Compound  System  Functional  Nearest Ni neighbor distance of the Al solute [Å]  Nearest Si neighbor distance of the Al solute [Å]  q_Bader of the Al solute [e]  Voronoi volume of the Al solute [Å^3]
C1 (CaF2-type) NiSi2 with Al substituted on Si sites at the Σ11 (113)[1-10] symmetric tilt grain boundary  lowest-energy site, one solute atom per 0.72 nm²  r2SCAN  2.46  2.49  2.04  15.6